Simulation summary

Crystal & Space group & System & Functional & Calculated min. direct gap [eV] \\
\hline
PbGeI₄ & No. 12 & freestanding sheet, thickness of 4 layers & HSE06 & 2.820 \\
SnPb₄Se₂Te₃(010) slab & No. 44 & 6.3 Å slab & HISS & 1.561 \\